DFT results

HISS + transition-state theory with r2SCAN prefactors run on V_O in a-In-Ga-Zn-O (In:Ga:Zn = 2:3:1), structure 6, 174 atoms per cell (remark: a learned potential made the glass; not checked against measurements; the highest saddle's energy is only estimated; a lower path may be missing) finished: activation energy of the defect's diffusivity (charge +2, 100 to 400 °C) = 1.73 eV, log10 of the diffusivity's Arrhenius prefactor in cm²/s (charge +2, 100 to 400 °C) = -0.5
optB88-vdW//r2SCAN+rVV10 run on clean Pt(111), reaction HfCl4 → HfCl3* + Cl* at a full inhibitor layer of trimethoxy(propyl)silane (bound by Si(nPr)(OMe)3 → SiC6H15O3* + ½ H2; 1.8 per nm²), 1.67 nm² surface unit cell (remark: not checked against measurements) finished: reaction energy (from the separated reactants to the adsorbed products) = -1.01 eV
hybrid DFT (HSE06) run on orthorhombic Si2N2O (Cmc21), complex of a H interstitial defect and an O-on-N antisite defect, charge -1, spin 1/2, about C1 symmetry, nucleus: N with 3 Si at 1.69 to 1.82 Å, 1.82 Å from the atom with the most spin (remark: this charge is never the stable one) finished: principal ¹⁴N hyperfine value (smallest in size) = 48.8 MHz, principal ¹⁴N hyperfine value (middle in size) = 49.2 MHz, principal ¹⁴N hyperfine value (largest in size) = 61.9 MHz, core-polarization part of the isotropic ¹⁴N hyperfine coupling = -3.33 MHz
PBE0-D3(BJ)/SMD//B3LYP-D4 with 12 explicit outer waters run on aqueous ligand substitution [PbF2(H2O)] + F⁻ → [PbF3]⁻ + H2O (remark: the same calculation in ωB97M-V/SMD missed its lab check; the method's mean absolute error on like measurements is 2.2 log units) finished: log10 of the binding constant at 25 °C = 0.4
ωB97M-V/C-PCM//B3LYP-D4 run on cleavage of the Ge–Si bond by HF in water for the GeH(SiH3)(OH)-SiH3 cluster model of SiGe, adduct-free direct alternative to the lowest reaction path identified, at 1 M etchant with 3 more explicit waters (remark: this method missed its lab check; ωB97M-V's barriers for Ge and SiGe are far above those from measured etch rates) finished: Gibbs energy barrier at 25 °C (largest rise from the reactants or any minimum reached first) = 175.3 kJ/mol
rev-vdW-DF2 run on 2L H-MoTe2 (parallel, AbA BcB → AbA CaC sliding), under a normal load of 2 GPa, stacking sequence read from the bottom, uppercase = anion (remark: the same calculation in r2SCAN+rVV10 missed its lab check; sensitive to the choice of valence shells) finished: width of a shear domain wall (Frenkel-Kontorova model) = 2.39 nm
ωB97M-V with measured sublimation enthalpies and rev-vdW-DF2's formation energy of the solid run on the reaction CoCp(CO)2(g) + 16/7 Al(CH3)3(g) → CoAl(s) + 9/7 Al(CH3)2Cp(g) + 2 CO(g) + 20/7 CH4(g) (remark: this method missed its lab check) finished: reaction enthalpy at 298 K = -2.58 eV
LAK on r2SCAN geometries run on amorphous InGaZnO4 (cooled at 270 K/ps), O atom (bonded to 2 In and 1 Ga; 2.37 Å from the defect) at interstitial H (charge -1; as H on metal; nearest metals Ga at 1.6 Å, Ga at 2.3 Å, In at 2.5 Å, Ga at 3.0 Å and Ga at 3.2 Å) (remark: such values missed their lab check; a learned potential made the glass; usually not the lowest form at this charge) finished: quadrupole coupling C_Q of ¹⁷O = 4.45 MHz
ωB97M-V//ωB97X-D3(BJ) run on gaseous SeO2, name: selenium dioxide finished: ground-state spin multiplicity = 1
scalar-relativistic r2SCAN run on isolated neutral Cl–Fe atom pair, best candidate found for the electronic ground state finished: highest occupied orbital energy (0.2 Å apart) = -4.16 eV, highest occupied orbital energy (0.25 Å apart) = -4.44 eV, highest occupied orbital energy (0.3 Å apart) = -3.53 eV, highest occupied orbital energy (0.35 Å apart) = -3.03 eV, highest occupied orbital energy (0.4 Å apart) = -4.43 eV, highest occupied orbital energy (0.45 Å apart) = -4.49 eV
HSE06 ΔSCF run on SiO2/Si(110) stack (structure 2), O atom (bonded to 3 Si at 1.77 to 1.91 Å; 1.8 Å from the defect's centre; 3.1 Å into the amorphous SiO2 from the interface) at a Si dangling bond (backed by three O) (charge +1; 3.2 Å into the amorphous SiO2 from the interface) in a stack (remark: atoms' shifts narrowly missed their lab check; one small model of the interface) finished: core-level O 1s binding-energy shift (relative to the same atom without the defect) = 2.44 eV
ωB97M-V//ωB97X-D3(BJ) run on gas-phase dissociative ionization e⁻ + InMeCl2 → InCl2⁺ + CH3 + 2 e⁻ (remark: not checked against measurements) finished: thermochemical threshold energy at 0 K = 10.80 eV
r2SCAN-D4//ωB97X-D3(BJ) run on gas-phase dissociation BH3(NHMe2) → BH3 + HNMe2 (remark: not checked against measurements) finished: bond dissociation energy at 0 K = 1.57 eV
a collision-limit estimate on CCSD(T)//PBE0-D3(BJ) run on gas-phase reaction P(iBu)Cl2 → PCl2 + iBu (remark: not checked against measurements) finished: log10 of an upper bound on the high-pressure rate constant in s⁻¹ (200 °C) = -11.9, log10 of an upper bound on the high-pressure rate constant in s⁻¹ (300 °C) = -6.3, log10 of an upper bound on the high-pressure rate constant in s⁻¹ (400 °C) = -2.4
optB88-vdW//r2SCAN+rVV10 run on a-HfO2 (6.7 OH/nm²), reaction [C6H6N]* + Hf(MeCp)2Me(OMe) → Me* + [C6H6N]Hf(MeCp)2(OMe) (Hf(MeCp)2Me(OMe) = methoxo(methyl)bis(methylcyclopentadienyl)hafnium) at a full inhibitor layer of aniline (bound by aniline + OH* → C6H6N* + H2O; 4.2 per nm²), 1.19 nm² surface unit cell (remark: not checked against measurements; a higher saddle may lie on the way; from a constrained structure, not a true saddle; one patch of a glass that a learned potential made) finished: transition-state energy (relative to the separated reactants) = 1.55 eV, activation barrier (from the adsorbed state) = 2.56 eV
LDA + Kubo-Greenwood on PBEsol geometries run on cubic NiAl (Pm-3m), aluminum atoms randomly occupying nickel lattice sites, c = 11.8/100 per lattice site, or 24% relative to Ni sites only, static ions, directional average (remark: not checked against measurements; a cell changed shape, which a film might not allow) finished: residual resistivity = 41.5 μΩ cm, residual resistivity per defect concentration = 3.5 μΩ cm per % of sites
optB88-vdW//r2SCAN+rVV10 run on amorphous SiO2 with 4.1 OH per nm², reaction Mo(cht)(CO)3 → Mo(cht)(CO)2* + CO (Mo(cht)(CO)3 = tricarbonyl(cycloheptatriene)molybdenum) at a full inhibitor layer of (dimethylamino)trimethylsilane (bound by SiMe3(NMe2) + H* → SiC3H9* + C2H7N; 2.8 per nm²), 1.45 nm² cell (remark: not checked against measurements; one patch of a glass that a learned potential made; the slab has a lower form) finished: reaction energy (from the separated reactants to the separated products) = 1.43 eV
PW6B95-D3(BJ)//ωB97X-D3(BJ) run on bimolecular gas-phase insertion step SiH2 + Al(CH3)2Cl → Al(SiH2Cl)(CH3)2 finished: reaction enthalpy at 298 K = -150.6 kJ/mol
PBE0-D3(BJ)//ωB97X-D3(BJ) run on gas-phase dissociative electron attachment e⁻ + Si(O)HMe → Si(O)H + CH3⁻ (remark: not checked against measurements) finished: thermochemical threshold energy at 0 K = 3.58 eV
binary-encounter-Bethe (BEB) theory on Hartree-Fock orbitals with an ωB97M-V threshold run on gaseous ZrCpBr2, name: dibromo(cyclopentadienyl)zirconium (remark: not checked against measurements; Hartree-Fock's electronic state may differ from DFT's) finished: total electron-impact ionization cross section at 50 eV = 21.7 Å², total electron-impact ionization cross section at 70 eV = 22.5 Å², total electron-impact ionization cross section at 100 eV = 21.4 Å², total electron-impact ionization cross section at 200 eV = 16.6 Å², total electron-impact ionization cross section at 500 eV = 9.54 Å², total electron-impact ionization cross section at 1000 eV = 5.74 Å²
a collision-limit estimate on CCSD(T)//PBE0-D3(BJ) run on gas-phase reaction SnCl(NMe2)3 → SnCl(NMe2)2 + NMe2 (remark: not checked against measurements; the program warned about an electronic state) finished: log10 of an upper bound on the high-pressure rate constant in s⁻¹ (200 °C) = -9.3, log10 of an upper bound on the high-pressure rate constant in s⁻¹ (300 °C) = -4.0, log10 of an upper bound on the high-pressure rate constant in s⁻¹ (400 °C) = -0.3
r2SCAN+rVV10//rev-vdW-DF2 run on SiF2I on Si-terminated C54-TiSi2(111) (remark: the same calculation in rev-vdW-DF2 missed its lab check) finished: formation energy (against HF(g), SiH4(g), HI(g) and H2(g)) = -4.13 eV
RPBE//rev-vdW-DF2 run on reaction cod* + O* → cyclo[CH2CH2CHCHCH2CHCHCH]* + OH* on Cu(111), cod: 1,5-cyclooctadiene finished: activation barrier from the separately adsorbed reactants = 0.90 eV
PBEsol + transition-state theory with r2SCAN vibrations run on cubic OsAl (Pm-3m), Os-rich by 0.2 at.% (remark: the same calculation in r2SCAN missed its lab check on diffusion in compounds; a lower path may exist) finished: Arrhenius activation energy at 300 °C of the net-transport (not tracer) diffusivity of Os = 3.76 eV, log10 of the net-transport (not tracer) diffusivity of Os in cm²/s at 100 °C = -57.8, log10 of the net-transport (not tracer) diffusivity of Os in cm²/s at 300 °C = -40.1, log10 of the net-transport (not tracer) diffusivity of Os in cm²/s at 400 °C = -35.2
r2SCAN ΔSCF on HSE06 geometries run on Si(001) with an overlayer of Si3N4, Si atom (bonded to 4 N at 1.71 to 1.81 Å; 2.4 Å from the defect's centre; 1.6 Å into the amorphous Si3N4 from the interface) at interstitial H (charge +1; 1.5 Å into the amorphous Si3N4 from the interface) in a stack (remark: atoms' shifts narrowly missed their lab check; one small model of the interface; the frozen core made Si's shifts 12% too large in test molecules; includes this model's interface dipole) finished: core-level Si 2p binding-energy shift (relative to the mean line inside the Si without the defect) = 3.58 eV
harmonic transition-state theory on r2SCAN+rVV10//rev-vdW-DF2 run on SiHN(CH3)2* → N(CH3)2* + SiH* step on the Ni-terminated (100) facet of δ-Ni2Si, indexed with b < a < c (remark: the same calculation in rev-vdW-DF2 missed its lab check on barriers) finished: log10 of the forward rate constant in s⁻¹ (200 °C) = 0.3, log10 of the forward rate constant in s⁻¹ (300 °C) = 2.5, log10 of the forward rate constant in s⁻¹ (400 °C) = 4.0, log10 of the backward rate constant in s⁻¹ (300 °C, per site at unit coverages) = 6.1
transition-state theory on rev-vdW-DF2//r2SCAN+rVV10 run on bare WC(0001), ending in W, reaction MoCl5 → MoCl4* + Cl* at a full inhibitor layer of aniline (bound by aniline → C6H6N* + ½ H2; 3.4 per nm²), 0.88 nm² supercell, gas pressure 10 Pa (remark: not checked against measurements; each molecule is taken to wait as the bound ion; from a constrained structure, not a true saddle; the top may be a constrained point on the way into the layer; with estimated vibrations) finished: log10 of the reaction probability per collision (400 °C) = 0.0
PBEsol on HSE06 geometries run on diamond cubic Si (Fd-3m), Au on a lattice site, charge 0, spin 1/2, about C1 symmetry, nucleus: Si with 3 Si at 2.30 to 2.36 Å and 1 Au at 2.38 Å, 3.95 Å from the atom with the most spin (remark: not the lowest state that a search found; the ground state is unsure) finished: net spin on the atom (in its Voronoi cell) = 0.030 electrons
LAK on r2SCAN geometries run on amorphous 1:3:2 indium-gallium-zinc oxide, O atom (bonded to 3 Ga at 1.83 to 1.96 Å), quenched structure 1, no defects (remark: such values missed their lab check; a learned potential made the glass) finished: quadrupole coupling C_Q of ¹⁷O = 4.05 MHz
harmonic transition-state theory on optB88-vdW//rev-vdW-DF2 run on Si3H8_ads → SiH3SiH2SiH2_ads + H_ads on silicon-terminated CoSi2(111) (remark: the same calculation in rev-vdW-DF2 missed its lab check on barriers; a pose with a barely broken bond is lower; the saddle is mainly another motion than the bond's breaking) finished: log10 of the backward rate constant in s⁻¹ (300 °C, per site at unit coverages) = 2.8
optB88-vdW//r2SCAN+rVV10 run on clean TiN(100) surface, reaction Mo(cht)(CO)3 → Mo(cht)(CO)2* + CO* (Mo(cht)(CO)3 = tricarbonyl(cycloheptatriene)molybdenum) at a full inhibitor layer of butylphosphonic acid (bound by BuPO3H2 → PC4H10O3* + ½ H2; 5.6 per nm²), less one molecule per cell,, 1.78 nm² surface unit cell (remark: not checked against measurements; a surface atom is drawn up, over an unknown barrier; from a constrained structure, not a true saddle; its electronic state is in doubt) finished: activation barrier (from the adsorbed state) = 8.52 eV
CCSD(T)//ωB97X-D3(BJ) run on gas-phase DI channel e⁻ + AsOI → 2e⁻ + AsO⁺ + I (remark: not checked against measurements) finished: thermochemical threshold energy at 0 K = 10.37 eV